Simulation summary

methylated amorphous SiO2 with 2.8 Si-CH3/nm² and 1.4 OH/nm² (model of SiOCH), reaction O-H* + Co(iPr-amd)2 → O-Co(iPr-amd)* + HiPr-amd (Co(iPr-amd)2 = bis(N,N'-diisopropylacetamidinato)cobalt) at a full inhibitor layer of (dimethylamino)trimethylsilane (bound by SiMe3(NMe2) + H* → SiC3H9* + C2H7N; 0.7 per nm²), 10 Pa gas pressure, 1.45 nm² cell by transition-state theory on r2SCAN+rVV10 (remark: not checked against measurements; its electronic state is in doubt; one patch of a glass that a learned potential made; the slab may have a lower form; with estimated vibrations) => Arrhenius activation energy of desorption of the gaseous product (250 °C) 0.92 eV, log10 of the prefactor of desorption of the gaseous product in s⁻¹ (250 °C) 19.5, log10 of the rate constant of desorption of the gaseous product in s⁻¹ (250 °C) 10.7
chlorinated (-111) surface of monoclinic HfO2 with terminal and bridging Cl coverages of 2.3 and 6.9 nm⁻², respectively, reaction Cl* + Hf(NEtMe)4 → NEtMe* + HfCl(NEtMe)3 (Hf(NEtMe)4 = tetrakis(ethylmethylamido)hafnium), A = 1.31 nm² per cell by optB88-vdW//r2SCAN+rVV10 (remark: not checked against measurements; includes the strain of a crowded layer) => reaction energy (from the separated reactants to the adsorbed products) -1.04 eV, reaction energy (from the separated reactants to the separated products) -0.01 eV, desorption energy of the gaseous product 1.03 eV
clean W(110), reaction C4H11Si* → C4H9* + H2Si* at a full inhibitor layer of butylsilane (bound by SiH3(nBu) → SiC4H11* + ½ H2; 4.7 per nm²), A = 1.48 nm² per cell by rev-vdW-DF2//r2SCAN+rVV10 (remark: r2SCAN+rVV10 missed its lab check on layers' densities and losses; a higher saddle may lie on the way) => activation barrier 2.04 eV
wurtzite CoO(0001) with 5.7 bridging OH per nm² (a model of native cobalt oxide), reaction HfCp(NMe2)3 → Hf(C5H5)(NMe2)2* + NMe2* (HfCp(NMe2)3 = (cyclopentadienyl)tris(dimethylamido)hafnium), A = 1.40 nm² per cell by r2SCAN+rVV10 => Hf-O distance at the transition state (a bond that the reaction forms) 2.11 Å, N-Co distance at the transition state (a bond that the reaction forms) 1.93 Å, Hf-N distance at the transition state (a bond that the reaction breaks) 3.25 Å, lower bound on the transition state's imaginary frequency 36 cm-1